DFT results

Q: What does LDA on r2SCAN+rVV10 geometries give for a free-standing (001) film of 6 cation layers cut from polar orthorhombic (Pca21) ZrO2 (polar axis c, 1×2 cell, with 2 × (OH⁻ added on the positive face and H⁺ added on the negative face), doped with 1 N for O and 1 F for O per 53 Å² cell, dopants in the outermost cation layer at the polarization's positive face) (remark: the same calculation in r2SCAN+rVV10 missed its lab check; includes a lasting rearrangement of the host)?
A: The dopant E_seg vs. mid-film position (favorable if negative) is -1.367 eV per N.

Q: What does PBEsol on rescaled r2SCAN geometries give for an unsupported 0.39-nm-thick nanosheet with (010) faces, made of AlCu3 (space group Pmmn) (a shorter than b, 3 atomic layers, Al/Cu-terminated on both faces, 300 K, current along [100]) (remark: not checked against measurements)?
A: The ballistic conductance per width G/W at -0.2 eV relative to the Fermi level is 6.40 G₀/nm, the ballistic conductance per width G/W at -0.1 eV relative to the Fermi level is 6.59 G₀/nm, the ballistic conductance per width G/W at +0.1 eV relative to the Fermi level is 5.43 G₀/nm and the ballistic conductance per width G/W at +0.2 eV relative to the Fermi level is 4.19 G₀/nm.

Task: estimate the HSE06 on r2SCAN geometries result for crystalline germanium (Fd-3m) with 6.8×10²⁰ cm⁻³ of cadmium impurities occupying 1.56% of the lattice sites (periodic dopants in charge state q = 0, undoped lattice parameters from r2SCAN, w/o SOC, CB edge taken as Ec(L)) (remark: not checked against measurements).
Answer: conduction valley offset ΔEΓ from the band edge (undoped host) -0.042 eV, Gamma-valley energy shift with respect to the CB edge due to doping 0.003 eV, Ec(0.81 ΓX) − E_CBM in the undoped host 0.322 eV and doping-induced change in the Δ-valley energy (k = 0.81 ΓX) relative to the conduction band edge -0.001 eV

Task: estimate the r2SCAN on HSE06 geometries result for the Co_Ge defect in diamond-cubic Ge (at the measured lattice, charge -1, spin 1, about C3v symmetry, nucleus: Ge with 1 Co at 2.36 Å and 3 Ge at 2.43 to 2.47 Å, 2.36 Å from the atom with the most spin, mean of 3 alike) (remark: sensitive to the k-mesh).
Answer: net spin within the atom's Voronoi cell 0.024 electrons

Q: What does HSE06 (relaxed in HSE06) give for a substitutional fluorine impurity (F_O) in amorphous In-Ga-Zn-O of composition In:Ga:Zn = 3:1:1 (O site originally coordinated by Ga (1.83 Å) and two In (2.07 and 2.20 Å)) (remark: a learned potential made the glass; not checked against measurements; one site in one model)?
A: The Fermi level, counted upwards from the conduction band minimum, at which the ion takes two electrons and parts into a neutral O vacancy and a distant ion (charge +1) is 0.47 eV.

Task: estimate the HSE06 ΔSCF on r2SCAN+rVV10 geometries result for an O atom (in O4Ru; bonded to Ru, and to Si of the surface) of reacted RuO4 (turned into CH3O4Ru (with CH3 from the slab, on Si)) on (101) surface of α-cristobalite SiO2 with Si-CH3 groups at a coverage of 4.9 nm⁻² (surface concentration Γ = 0.61 nm⁻²) (remark: its lab check passed, but had no case like this; other products may be lower).
Answer: O 1s BE (vs. E_vac of the adsorbate-free surface, one-point calibration to experiment) 536.53 eV and ΔBE(O 1s) vs. the substrate peak -0.22 eV

Task: estimate the r2SCAN meta-GGA result for an In atom (bonded to 5 O; 3.57 Å from the defect) at an O vacancy (charge +2; the missing O was bonded to 2 In and 1 Zn; nearest metals In at 2.4 Å, Zn at 2.5 Å, In at 2.6 Å, In at 3.3 Å and In at 3.6 Å) in amorphous In-Ga-Zn oxide (In:Ga:Zn = 10:1:1) (remark: such values missed their lab check, which had only other elements; a learned potential made the glass; the structure isn't a minimum in HSE06; includes a lasting rearrangement of the glass).
Answer: QCC C_Q for In-115 -245 MHz and quadrupolar asymmetry parameter ηQ 0.27

Task: estimate the rev-vdW-DF2 result for the reaction Al(CH3)2Cl* → Al(CH3)2* + Cl* on Al/Ir-terminated IrAl(110) precovered with 15.6 Ir per nm² (1.02 nm² cell) (remark: this method missed its lab check on clean surfaces' barriers; a bond is so stretched that an adsorbate may be little more than its pieces; an adsorbed state may be short-lived; it may split as it lands; the barrier may be far too high, as the path may not begin at the reactant's lowest pose).
Answer: Ea from the adsorbed reactant 0.42 eV

Task: estimate the LC-ωPBE-D3(BJ)/SMD//B3LYP-D4 result for the aqueous reaction Si(OH)3-NHSiH3 + H3PO4 + H3O⁺ (Si–N cleavage, silicon nitride cluster model) (extra explicit H2O: 3, etchant: 1 mol/L, preassociated, mechanism: associative) (remark: this method missed its lab check; ωB97M-V's Si-N barriers are far below those from measured etch rates).
Answer: Gibbs free energy barrier at 25 °C (largest rise from the reactants or any preceding minimum) 40.2 kJ mol⁻¹ and log10 of the Eyring rate constant per bond (s⁻¹) at 25 °C and 1 M preassociated etchant 5.7

Q: What does LAK with a full core hole on r2SCAN geometries give for an O atom (neighbours Ga at 1.83 Å (which has 4 O), Zn at 2.07 Å (4 O), In at 2.16 Å (6 O), In at 2.29 Å (6 O)) in a-In–Ga–Zn–O with cation ratio In:Ga:Zn = 1:1:2 (defect-free quenched configuration #8, spectral broadening 1 eV, measured ZnO peak used as the energy calibration standard) (remark: not checked against measurements; a learned potential made the glass)?
A: The peak absorption cross section at the oxygen K edge (1st peak out of 4) is 1.08 Mb, the σ_abs at O K-edge peak 2 of 4 is 1.16 Mb, the O K-edge XAS peak height (absolute cross section, 3rd of 4 peaks) is 0.56 Mb and the O K-edge XAS peak cross-section (peak 4 of 4) is 0.32 Mb.

Q: What does RPBE give for Ru-for-Al substitution at the Σ5 (210)[001] symmetric tilt grain boundary in NiAl of CsCl type (one segregated atom for every 0.73 nm² of boundary) (remark: not checked against measurements)?
A: The Rice-Wang change in cleavage work per impurity atom (negative when embrittling), impurity at its minimum-energy site on either cleaved surface is 0.76 eV.

Task: estimate the r2SCAN meta-GGA result for the Ir_Ga defect in zincblende GaP (space group F-43m) (total magnetic moment 3 μB for q = -1 and 2 μB for q = -2) (remark: the spin is unsure).
Answer: configuration-coordinate difference ΔQ between the q = -1 and q = -2 equilibrium geometries 2.52 amu^½ Å and maximum atomic displacement between charge states -1 and -2 0.13 Å